Formula  Theory  Remark  Thermochemical threshold E_th(0 K) [eV]
dissociative electron attachment to gas-phase SiF₂ClBr yielding SiFClBr⁻ + F  B2GP-PLYP-D3(BJ)//ωB97X-D3(BJ)  not checked against measurements  3.80
the gas-phase ion-pair formation e⁻ + GaMe(tBu) → GaMe⁺ + tBu⁻ + e⁻  ωB97M-V//ωB97X-D3(BJ)  not checked against measurements  8.85
the gas-phase dissociative ionization e⁻ + Rh(OMe) → Rh + OCH3⁺ (rearranged) + 2 e⁻  CCSD(T)//ωB97X-D3(BJ)  not checked against measurements; a ground state's spin is unsure; an atom's spin-orbit lowering may be too small  9.69
the gas-phase dissociative ionization e⁻ + CuCp(PMe3) → Cu(PMe3) + Cp⁺ + 2 e⁻  r2SCAN-D4//ωB97X-D3(BJ)  not checked against measurements  11.88